Simulation summary

1. gaseous CoCp(C2Me2)(CO), name: (2-butyne)(carbonyl)(cyclopentadienyl)cobalt: ωB97X-D3(BJ) minimum Co–C distance between central atom and ligand 1.747 Å, maximum Co–C distance (central atom to ligand) 2.105 Å, C-Co-C2Me2 angle 93 degrees, C–Co–Cp bond angle 134 °, C2Me2-Co-Cp angle 133 degrees
2. interstitial H near the interface of SiO2 on Si0.5Ge0.5(001) strained to Si, 5.4 Å into the amorphous SiO2 from interface 1, bonded to 1 O at charge +1, bonded to 1 Si at charge -1, Fermi level at the VBM of Si0.5Ge0.5, against H2 molecules: HISS (remark: one site in one model; not checked against measurements) defect formation energy in charge state 0 2.28 eV
3. reaction Ni(CH2CHCH2)(Cp)* → Ni(cyclo[CCHCHCHCH])(CH2CHCH2)* + H* on Ni-terminated δ-Ni2Si(100) (axes b < a < c): r²SCAN+rVV10//rev-vdW-DF2 (remark: the same calculation in rev-vdW-DF2 missed its lab check; an adsorbate's ring lies on the surface, and has nearly left its metal; close to its periodic image, so may depend on the cell's size; the barrier may be too low, as DFT didn't follow the whole path) activation barrier relative to the adsorbed reactant 1.39 eV
4. splitting of the silicon model compound Si(OH)$_3$-SiH$_2$F at the Si-Si bond by the OH⁻ anion in water, microsolvated by 3 extra waters, 1 mol/L etchant, associative route: PBE0-D3(BJ)/SMD//B3LYP-D4 (remark: this method missed its lab check) ΔG(separated reactants → product complex) at 25 °C -118.1 kJ mol⁻¹
5. HCOOH on the methylcyclopentadienyl-modified Rh(111) slab (initial MeCp surface density 1.9 per nm²), supercell area of 1.57 nm²: optB88-vdW//rev-vdW-DF2 (remark: the same calculation in rev-vdW-DF2 missed its lab check on clean surfaces; an adsorbed state may be short-lived; the clean surface's cell may differ in width) coverage-induced change in adsorption energy from the clean surface (positive if weaker) 0.08 eV
6. gas-phase dissociative electron attachment e⁻ + AsMe2(SiMe3) → AsMe(SiMe3)⁻ + CH3: r²SCAN-D4//ωB97X-D3(BJ) (remark: not checked against measurements) minimum energy thermochemically required for the reaction at 0 K 1.22 eV
7. the aqueous cleavage of the Si-O bond of Si(OSiH3)3-OSiH3 (a cluster model of SiO2) by HO2⁻ (keeping its O-O bond), 3 further explicit waters, etchant at 1 mol/L, associative path: PBE0-D3(BJ)/SMD//B3LYP-D4 (remark: this method missed its lab check) Δ‡G at 25 °C (greatest increase from the reactants or any preceding local minimum) 60.0 kJ mol⁻¹, common logarithm of the transition-state theory (TST) rate per bond per second in 1 molar etchant at 25 °C 2.3
8. initially bare Si(111), with adatoms and rest atoms (2×2), after adsorbing 2.6 I per nm², 1.53 nm² cell: r²SCAN+rVV10 (remark: a rebuilt layer, which a real surface needn't reach) ⟨q$_{Bader}$⟩, added I, CN_Si = 1 -0.53 e, d_I-Si (avg.), added I bound to 1 Si 2.477 Å
9. the aqueous cleavage of the Si-O bond of Si(OH)2F-OSi(OH)3 (a cluster model of SiO2) by acid hydrolysis with H3O⁺, 1 further explicit water, etchant at 1 mol/L, associative path: ωB97M-V/C-PCM//B3LYP-D4 (remark: this method missed its lab check; with so few waters the separated reactants lie too high, so the etchant seems too reactive) Int3 adduct free energy vs. free reactants (25 °C) 86.5 kJ mol⁻¹, ΔG(separated reactants → product complex) at 25 °C 48.3 kJ mol⁻¹
10. gaseous Zn(SiMe3), name: (trimethylsilyl)zinc: binary-encounter-Bethe (BEB) theory on Hartree-Fock orbitals with an ωB97M-V threshold (remark: this method missed its lab check) peak electron-impact total ionization cross section (TICS) 16.0 Å²
11. In-Ga-Zn oxide (amorphous, 2:1:1 metal atomic ratio), O atom (bonded to 3 In; 3.45 Å from the defect) at interstitial H (charge +1; as a hydroxyl; nearest metals Zn at 2.6 Å, In at 2.7 Å, In at 3.0 Å, In at 3.0 Å and In at 3.0 Å): r²SCAN (remark: not checked against measurements; a learned potential made the glass; includes a lasting rearrangement of the glass; without the cell's charged background, about 0.2 eV higher per unit of positive charge; with the core hole its sign may differ) initial-state ΔBE(O 1s) vs. the O mean in the defect-free film -0.45 eV, defect-induced initial-state shift in the O 1s binding energy of the same atom -0.48 eV
12. amorphous Ga-Zn oxide (Ga:Zn = 1:2), O vacancy holding one H (charge 0; as H on metal; the missing O was bonded to 2 Ga and 1 Zn; nearest metals Zn at 1.6 Å, Ga at 2.0 Å, Ga at 2.6 Å, Ga at 3.2 Å and Zn at 3.2 Å): LAK on r²SCAN geometries (remark: not checked against measurements; a learned potential made the glass; it may ionize in a larger cell; this form is never the stable one in HSE06) standard deviation of the complete electron paramagnetic resonance line shape from hyperfine coupling to indium, gallium and hydrogen nuclei 72.4 mT, root-mean-square width of the entire electron spin resonance spectrum arising from indium, gallium and hydrogen hyperfine interactions (neglecting the nucleus that broadens it most) 4.8 mT, PR_spin (fraction of cell, ≈160 atoms) 0.050
13. a 2-atom Co cluster on bare GaN(10-10), lowest form found, unreacted with the surface: r²SCAN+rVV10 (remark: this method missed its lab check; the intact adatom is only metastable) energy gain per atom on clustering of isolated adatoms (positive if clustering is favourable) 0.44 eV, E$_{detach}$ (one atom to an isolated adatom) 0.88 eV
14. In-Ga-Zn oxide (amorphous, 10:1:1 metal atomic ratio), In atom (neighbours O at 2.08, 2.10, 2.16 and 2.17 Å; H at 1.89 Å; nearest metal Ga at 3.22 Å; 1.89 Å from the defect) at two interstitial H from a split H2 (charge 0; as one H on metal and a hydroxyl; the metals nearest to either H are In at 1.9 Å, In at 2.0 Å, In at 2.5 Å, In at 2.6 Å and In at 2.7 Å): r²SCAN (remark: such values missed their lab check, which had only other elements; a learned potential made the glass; the sign means little, as η is near 1) C_Q(¹¹⁵In) 206 MHz, η$_Q$ 0.94
15. In-Ga-Zn oxide (amorphous, 3:2:1 metal atomic ratio), O atom (bonded to 2 In and 2 Zn at 1.98 to 2.21 Å), pristine, quenched model 6: LAK on r²SCAN geometries (remark: such values missed their lab check; a learned potential made the glass) NQCC C_Q for ¹⁷O -1.71 MHz
16. ionization equilibrium [Y(C$_3$H$_2$O$_4$)(H$_2$O)$_5$]⁺ ⇌ H⁺ + [Y(C$_3$H$_2$O$_4$)(OH)(H$_2$O)$_4$] in aqueous media, ligand, in any protonation state: malonate: ωB97M-V/SMD//B3LYP-D4 with 12 explicit outer waters (remark: this method missed its lab check; the method's mean absolute error on like measurements is 1.6 log units) pKa (25 °C) 9.8, ΔG° of reaction at 25 °C 56.0 kJ mol⁻¹